{"compound": "PClF2", "space_group": "Pnma", "method": "r²SCAN+D4", "density [g/cm³]": 2.08, "energy above competing phases [meV/atom]": 46}
{"compound": "Pt2Al3", "space_group": "P-3m1", "system": "nonmagnetic calculation", "method": "r2SCAN meta-GGA", "density [g/cm³]": 9.83, "cohesive energy [eV/atom]": 5.51, "states at Fermi level [per eV per atom]": 0.167, "experiment": "Pt2Al3 (phase not stated): density 9.862 g/cm³ (phase stable below 1794 K, X-ray)"}
{"compound": "Na2La2O2Br5", "space_group": "C2/m", "method": "r2SCAN meta-GGA", "density [g/cm³]": 4.52, "energy above competing phases [meV/atom]": 13, "cohesive energy [eV/atom]": 4.47}
{"compound": "CdSnAs2", "space_group": "P-4m2", "method": "r2SCAN meta-GGA", "density [g/cm³]": 5.58, "energy above competing phases [meV/atom]": 24, "cohesive energy [eV/atom]": 2.69, "states at Fermi level [per eV per atom]": 0.01, "experiment": "CdSnAs2 (chalcopyrite, I-42d): density 5.72 g/cm³"}
{"compound": "AuMo3SeI5", "space_group": "P-1", "method": "r2SCAN meta-GGA", "density [g/cm³]": 5.82, "energy above competing phases [meV/atom]": 32, "cohesive energy [eV/atom]": 3.35}
{"compound": "Rb2SCl6", "space_group": "Fm-3m", "method": "r²SCAN+rVV10", "density [g/cm³]": 2.94, "energy above competing phases [meV/atom]": -73, "cohesive energy [eV/atom]": 2.68}
{"compound": "NaPbCu2F7", "space_group": "Cc", "method": "r2SCAN meta-GGA", "density [g/cm³]": 5.50, "energy above competing phases [meV/atom]": 18, "cohesive energy [eV/atom]": 3.86}
{"compound": "LaRhSn", "space_group": "P-62m", "method": "r2SCAN meta-GGA", "density [g/cm³]": 8.66, "cohesive energy [eV/atom]": 5.15, "states at Fermi level [per eV per atom]": 0.831}